DFT results

crystal  case  method  shortest adsorbate-to-substrate C–Sc bond distance [Å]  C–H bond length in the adsorbate [Å]
CH3 adsorbed on the (111) face of Al3Sc terminated by both aluminum and scandium and already bearing 10.3 scandium adatoms per square nanometer  simulation cell of 1.16 nm² in the surface plane  rev-vdW-DF2  2.46  1.12